Simulation summary

When TeSe$_5$ (space group C2) (+1.2% biaxial strain in the (001) plane) is calculated with PBE+D3(BJ) (remark: doubtful: the gap is so narrow that the bands may be inverted), the electron effective mass m* is 0.09 m₀.